Calculations on ordered Hg0.5Cd0.5Se (P3m1, #156) (at the lattice parameters of HgZnSe2) with GGA-PBE yield a mean NN distance of 2.593 angstrom and a mean Cd-site bond distance (CN = 4) of 2.586 angstrom.
With GGA-PBEsol, we obtain for a two-dimensional crystal of NbWO4 a mean NN distance of 2.023 angstrom, a thickness t measured between outermost atomic centres of 2.380 angstrom, a unit-cell edge length a of 2.875 angstrom, a b lattice parameter of 5.002 angstrom and a mean O-site bond distance (CN = 3) of 2.044 angstrom.